Simulation summary

1. Ti2HfSr3O9 (P-3m1): MACE-MPA-0 (machine-learned potential) energy of formation -3.4 eV/atom